r²SCAN predicts that a MoPt3Si4(001) slab [Pnma] (Si-terminated, with Pt beneath) has a surface energy of 1.76 J/m².